## Ge5Si3 in #160, +2.4% uniaxial strain along [11-20]
HSE06 results
minimum optical phonon frequency ω_min at the Γ point (imaginary modes negative): 62.49 cm-1

## Zn2BN2Cl in #15
r2SCAN results
remark: without LO-TO splitting
maximum zone-center phonon frequency (no LO-TO splitting): 1717 cm-1

## InB2As2Sb in Imm2
PBEsol results
minimum optical phonon frequency ω_min at the Γ point (imaginary modes negative): 61.64 cm-1

## ScAlF6 in #225
r2SCAN+D3(BJ) results
remark: without LO-TO splitting
maximum zone-center phonon frequency (no LO-TO splitting): 691 cm-1

## Sr2Sb2O5 in #12
HSE06 results
density ρ: 5.008 g/cm^3
average nearest-neighbour interatomic distance: 2.158 angstrom
cell parameter a: 13.49 angstrom
b-axis length: 3.800 angstrom
c: 7.105 angstrom
∠(a, c) of the conventional cell: 114.8 °

## Li2Al2SiGe in #115
PBEsol results
mean atomic volume: 17.3 A^3/atom

## KTaF6 in #225, on the lattice of RbTaF6
r2SCAN results
minimum optical phonon frequency ω_min at the Γ point (imaginary modes negative): 47.16 cm-1
average electronic part of the relative permittivity: 1.609
static refractive index n(0) averaged over directions: 1.268
birefringence Δn (n_e − n_o): 0.000

## Os3As2 in P-3m1
optB88-vdW results
elastic stiffness c33: 248.8 GPa
elastic stiffness c44: 73.92 GPa
VRH Poisson's ratio: 0.370
polycrystalline longitudinal sound velocity: 4.420 km s⁻¹
speed of sound (shear waves, polycrystal): 2.008 km s⁻¹
θ_D from the mean sound velocity: 267.3 K